DFT results

| compound | space group | case | theory | remark | result | measured |
|---|---|---|---|---|---|---|
| alpha-SnSe | Pnma | sheet, 1 layer | rev-vdW-DF2 | - | cleaving energy 0.49 J/m2 | - |
| CdZnSiO4 | #24 | fluorine incorporated on the oxygen sublattice (site 2 of 2), 1 in 16 | GGA-PBEsol | - | energy of substitution 0.59 eV | - |
| Mg5ZnO6 | #12 | (100) surface, 19.0 Å film | LDA+U | doubtful: it includes the strain energy of another functional's geometry | surface energy 1.19 J/m2 | - |
| ordered Ge0.5Si0.5O2 | #47 | - | rigid-ion Morse (force field) | - | B0 293 GPa | - |
| Al2Ga2TeSeS2 | - | sheet | GGA-PBEsol | doubtful | electron affinity (EA) 4.15 eV | - |
| Fe3CoPtNi | #156 | - | EAM (force field) | - | Voigt–Reuss–Hill shear modulus 75.20 GPa; isotropic Young's modulus in the Voigt–Reuss–Hill (VRH) scheme 201.5 GPa; elastic stiffness constant C11 353.4 GPa; elastic stiffness constant C12 157.0 GPa; elastic stiffness constant C13 126.6 GPa; elastic stiffness constant C33 358.1 GPa | - |
| Al2CS | R3m | (11-20) surface, 6.9 Å film | PBE+D2 | - | theoretical minimum direct band gap 1.164 eV | - |
| MgSiN2 | #166 | (11-20) surface, 4.2 Å film | PET-MAD-S 1.6 (machine-learned potential) | - | surface energy 2.88 J/m2 | - |
| Rh2O3 | #167 | (0001) surface, 6.9 Å film | GGA-PBEsol | - | theoretical band-gap energy 0.28 eV | bulk Rh2O3 (I, R-3c): band gap = 1.4 eV |
| Ti5VN6 | #12 | - | PET-OMat-S (machine-learned potential) | - | minimum optical phonon frequency ω_min at the Γ point (imaginary modes negative) 92.10 1/cm | - |
| rock salt BaO | #225 | (110) surface, 9.9 Å film | rigid-ion Morse (force field) | - | surface energy 1.00 J/m2 | - |
| MgPb3Se4 | #166 | neutral missing lead atom (site 2 of 2), 32-atom cell, from the pure elements | rSCAN | doubtful: it includes the strain energy of another functional's geometry | E_f 2.37 eV | - |
| beta-Nb2N | P-31m | neutral N vacancy (site 2 of 2), 27-atom cell | GGA-PBEsol | - | near-Fermi-level density of states (DOS, window half-width ≈ 0.4 eV) 0.501 states/eV per atom | - |
| CoNi3B2 | Fmm2 | - | GGA-PBE | - | near-Fermi-level density of states (DOS, window half-width ≈ 0.2 eV) 0.726 states/eV per atom; spin polarization near EF -15.76 %; maximum site-projected spin moment 0.702 μB | - |
| MgLiSn | #216 | (110) surface, 6.7 Å film | DFT-LDA | - | electron work function 3.25 eV | - |
| PtSeTe | - | 2D form | r²SCAN | doubtful | electron affinity (EA) 4.72 eV | - |